Simulation summary

Within DFT (r2SCAN), AlN (P63mc) with Si on 1.39% of the Al sites (6.7×10²⁰ cm⁻³) (periodic array of neutral dopants, at the undoped r2SCAN lattice, site symmetry m, no spin-orbit coupling) (remark: not checked against measurements; another form is close in energy, and other methods may prefer it) is found to have a percentage contribution of silicon to the conduction band minimum (CBM) of 1.7 % and a conduction band edge spin splitting (minority minus majority) of -0.077 eV. a lone Mn adatom at a square-microfaceted A step on Cu(111) was studied in transition-state theory on r2SCAN+rVV10 (remark: this method missed its lab check on barriers; the prefactor is assumed, and may be tenfold off), where its kex,down per path (T = 25 °C) equals 70000 s⁻¹, its kex,down per path (T = 100 °C) equals 2.1e+06 s⁻¹, its kex,down per path (T = 250 °C) equals 1e+08 s⁻¹ and its kex,down per path (T = 400 °C) equals 8.7e+08 s⁻¹. Within RPBE//r2SCAN+rVV10, the reaction Ga(OH)2* + F* → Ga vacancy + GaF(OH)2(g) at a top Ga atom (originally bonded to 5 F) on (011̄2) GaF₃ at the fivefold site (2.01 nm² cell) (remark: not checked against measurements) is found to have a desorption energy of the volatile etch product of 2.79 eV. Within r2SCAN ΔSCF, a Si–H defect pair (Si_La–Hᵢ) in A-type La₂O₃ (charge +2, atom: Si with 4 O at 1.65 to 1.67 Å, part of the defect) (remark: such values missed their lab check; the frozen core may make Si's shifts 10 to 20% too large) is found to have a Si 2p BE shift referenced to the silicon-on-lanthanum defect with charge +1 of 0.11 eV, an initial-state term of ΔEB(Si 2p) (reference: Si on the La site, defect charge +1) of 0.10 eV and a final-state screening term in ΔEB(Si 2p) relative to Si_La(q = +1) of 0.01 eV. Within DFT (r2SCAN), Hf migration by the vacancy mechanism in Ti3SiC2 in P63/mmc (on Si's site, paired with a vacancy of Si) (remark: not checked against measurements; activation energies built on it missed their lab check) is found to have an in-plane migration barrier, (001) plane of 1.10 eV and an E_saddle,max (solute hops) − E_min (solute–vacancy pair) of 1.10 eV. Within ωB97M-V//ωB97X-D3(BJ), the post-reaction adduct of the vapor-phase protonolysis Zr(N(CH₃)₂)4 + HI → Zr(N(CH₃)₂)3I + HN(CH₃)₂ (singlet) (remark: not checked against measurements) is found to have a relative enthalpy ΔH at 298 K (isolated reactants taken as zero) of -179.3 kJ mol⁻¹. Within DFT (PBEsol), adsorbed atomic C on the (110) surface of RuAl in Pm3̄m, #221 (unreconstructed, with the step along [1-11], on the vicinal (5 4 -1) surface with terraces 10.9 Å wide, one C per 10.3 Å of step, with C in the terrace's middle, bonded to 1 Ru of the terrace) (remark: not checked against measurements; on a coarse k-mesh; may be a saddle) is found to have a relative energy ΔE with respect to the preferred site in the middle of the terrace of 2.03 eV. Within PBEsol ΔSCF on r2SCAN+rVV10 geometries, an S atom (bonded to H and C, and to Al of the surface; donating an H bond to O) of intact adsorbed EtSH on clean α-Al₂O₃(11̄02) surface (coverage 0.82 per nm²) (remark: not checked against measurements; at best metastable, as a reacted form is lower) is found to have a S 2p3/2 binding energy shift vs. S bound to H and C in gaseous EtSH of -0.42 eV. Within rev-vdW-DF2, F adsorbed on Al/Rh-terminated RhAl(110) (the most weakly bound atom of an adsorbed layer of 10.6 F atoms/nm² (8 per cell), with the others left on the surface, most stable site) (remark: the layer reconstructs the surface, and other reconstructions may be lower; metastable, as a structure with another adatom moved lies lower) is found to have a height of F relative to the top atomic plane of the clean surface of 1.26 Å, a minimum F–Al interatomic distance of 1.93 Å, a distance d_F–F to the nearest neighbouring F of the overlayer of 2.72 Å and a Bader charge of the fluorine atom of -0.88 e. Within r2SCAN+rVV10, (Zn, Si) co-doped layered hexagonal AlN with 16.7% Zn and 16.7% Si on the cation sites, layers held flat (clamped to the wurtzite phase's (0001) plane at -1% biaxial strain, one quasi-random Al32Zn8Si8N48 cell) is found to have a mean net Bader charge of Al of 2.52 e, a mean net Bader charge of Zn of 1.12 e, a mean net Bader charge of Si of 3.15 e and a mean net Bader charge of N of -2.39 e. Within optB86b-vdW on r2SCAN geometries, dissolved Mo in ScAl in Pm3̄m, #221 (rich limits set by the pure elements or spontaneous vacancies, ignoring other compounds) (remark: the same calculation in r2SCAN missed its lab check; this route is in doubt) is found to have an equilibrium activation energy for diffusion by the Sc vacancy mechanism, relative to its most stable site (Sc-rich limit) of 5.03 eV, an equilibrium Ea for Al-vacancy-assisted diffusion from the ground-state site, Sc-rich of 3.40 eV, an equilibrium Ea for Sc-vacancy-assisted diffusion from the ground-state site, Al-rich of 2.17 eV and an equilibrium activation energy for diffusion by the Al vacancy mechanism, relative to its most stable site (Al-rich limit) of 4.35 eV. Within DFT (r2SCAN), an O atom (bonded to 2 Ga and 2 Zn; 3.40 Å from the defect) at interstitial H (charge -1; as a hydroxyl; nearest metals Zn at 2.4 Å, Ga at 2.5 Å, Ga at 2.6 Å, Zn at 2.7 Å and Ga at 3.0 Å) in amorphous Ga-Zn-O with Ga:Zn = 1:1 (remark: such values missed their lab check; a learned potential made the glass; metals trap two of the electrons; includes a lasting rearrangement of the glass) is found to have a ¹⁷O quadrupolar coupling constant C_Q of 2.14 MHz and an EFG asymmetry parameter η of 0.87.